Computed values

MgP2TiS6 (C2), 2D form, 2 layers / PBE+D3(BJ) (remark: not the ground state) / total magnetic moment per atom: 0.18 μB per atom
CuAsN2 (I-42d) / DFT-PBE (remark: doubtful: it includes the strain energy of another functional's geometry) / enthalpy of formation: 0.59 eV per atom